MgZnO2 (Pmc2_1), point defect Ni_i, ordered phase of the alloy by DFT-HSE06 → minimum Ni–O interatomic distance in charge state +2 2.06 angstrom, minimum Ni–O interatomic distance in charge state +1 1.82 angstrom, minimum Ni–O interatomic distance in charge state 0 1.83 angstrom
orthorhombic SrBi2Ta2O9 (Cmc2_1), point defect Ni_Sr by DFT-r2SCAN (remark: this charge state isn't settled) → minimum Ni–O interatomic distance in charge state -1 1.93 angstrom, off-center displacement of Ni (charge state -1) 1.37 angstrom
WO3 (P21/c), interstitial Ni by DFT-HSE06 → minimum Ni–O interatomic distance in charge state +3 1.74 angstrom, minimum Ni–O interatomic distance in charge state +2 2.06 angstrom, minimum Ni–O interatomic distance in charge state 0 2.04 angstrom